{"formula": "corundum (Al₂O₃)", "case": "Fe in an interstitial position, charge +1, spin 3/2, about Ci symmetry, nucleus: Al with 6 O at 1.84 to 1.98 Å, 3.68 Å from the atom with the most spin, mean of 2 alike", "xc": "DD-PBE0 on HSE06 geometries", "remark": "the isotropic part lacks core polarization", "isotropic ²⁷Al hyperfine coupling a [MHz]": 2.45, "axial ²⁷Al hyperfine coupling b (A∥ = a + 2b) [MHz]": 0.52}